Crystal, Symmetry, Case, Functional, Result
trigonal In3Pd2, P-3m1, "(10-10) biaxial strain, ε = -1%", r2SCAN, density of states N(E) averaged over approximately EF ± 0.2 eV 0.270 states/eV per atom; avg. in-plane stress (+ = tension) -1.843 GPa
YNi3Si2, P6/mmm, -, r2SCAN, E_form -0.73 eV per atom